First-principles data

formula; system; method; remark; ¹⁷O quadrupole coupling constant [MHz]; asymmetry parameter of the electric-field-gradient (EFG) tensor
monoclinic HfO2; vacancy–S defect pair (VHf–SO), charge -1, spin 1/2, on the O site with 3 Hf at a mean 2.08 Å, about C1 symmetry, nucleus: O with 3 Hf at 2.03 to 2.18 Å, 5.01 Å from the atom with the most spin; HSE06; "this charge is never the stable one; the sign means little, as η is near 1"; 0.84; 0.90